Within r2SCAN meta-GGA, the (10-12) surface of Ge2 Hf1 Rh3 (space group P63/mmc, #194) is found to have a surface energy of 1.84 J/m². Within r2SCAN+U, Sr2CrO4 (space group I4/mmm) is found to have a net moment of 0.00 μB per atom. Within r2SCAN+rVV10, against HSE06's band edges, iron in an interstitial position (Fe_i) in Hg1 Mg3 Te4 (space group P-43m, #215) is found to have a defect's deepest level, from the nearer band edge of 0.88 eV. Sr5 Tl3 (space group I4/mcm, #140) was studied in r2SCAN meta-GGA, where its bulk modulus equals 23 GPa. The (001) surface of Cd7 Cu16 Pb1 S8 Se24 Si8 (space group Cm, #8) was studied in r2SCAN meta-GGA, where its surface energy equals 0.47 J/m². La8 O26 Si5 Sn1 Sr2 (space group P1, #1) was studied in r2SCAN meta-GGA, where its density equals 5.37 g/cm³, its energy above competing phases equals 39 meV/atom and its cohesive energy equals 6.65 eV/atom. Within HSE06+D3, B2 Cs1 Nb1 O6 (space group Pmn21, #31) is found to have an energy of formation of -2.61 eV per atom. Se4 Ta1 Tl3 (space group I-43m, #217) was studied in r2SCAN meta-GGA, where its electronic permittivity by r2SCAN equals 6.90. The (10-17) surface of Rh9 Si5 Y4 (space group R-3m, #166) was studied in r2SCAN meta-GGA, where its work function equals 3.73 eV. Within HSE06 hybrid DFT, Ge1 Si53 (space group F-43m, #216) is found to have a net moment of 0.00 μB per atom. The (10-2) surface of K1 S1 Tl1 (space group P21/m, #11) was studied in r2SCAN+rVV10, where its surface energy equals 0.32 J/m². Ca1 Ge1 N2 (space group P212121, #19) was studied in r2SCANh, where its computed band gap equals 4.20 eV. Within r2SCAN meta-GGA, C1 Hf5 Sn3 (space group P63/mcm, #193) is found to have an energy of formation of -0.61 eV per atom. Within r2SCAN meta-GGA, Cu20 Sb11 Tb3 (space group F-43m, #216) is found to have a density of 8.57 g/cm³, an energy above competing phases of 63 meV/atom and a states at Fermi level of 0.36 per eV per atom. Within r2SCAN+rVV10, C1 Sc1 Ta1 (space group P3m1, #156) is found to have a density of 8.71 g/cm³, an energy above competing phases of 109 meV/atom, a cohesive energy of 7.30 eV/atom and a states at Fermi level of 0.54 per eV per atom. Within r2SCAN meta-GGA, BaPd2S4 (space group P21/m) is found to have an energy of formation of -1.01 eV per atom. The (001) surface of Ba1 S3 (space group P-421m, #113) was studied in r2SCAN+rVV10, where its surface energy equals 0.56 J/m². The (001) surface of Li2 O3 Pb1 (space group C2/c, #15) was studied in r2SCAN meta-GGA, where its surface energy equals 0.61 J/m². Within r2SCAN+U, the (11-1) surface of Ca1 Co3 O12 V4 (space group P1, #1) is found to have an adsorption energy of H on an anion of -0.81 eV. Within r2SCAN meta-GGA, monoclinic InGaO3 is found to have an energy of formation of -1.97 eV per atom. Within r2SCAN+rVV10, As3 Ga1 Na6 (space group P-1, #2) is found to have a net moment of 0.00 μB per atom. Within r2SCAN+rVV10, Cd3 Mg1 Te4 (space group Amm2, #38) is found to have a bulk modulus of 42 GPa. Hf1 Nb1 Si1 (space group I4/mmm, #139) was studied in r2SCAN meta-GGA, where its energy of formation equals -0.74 eV per atom. Pd7 W1 (space group I4/mmm, #139) was studied in DFT (PBEsol), where its shear modulus equals 86 GPa and its Young's modulus equals 230 GPa.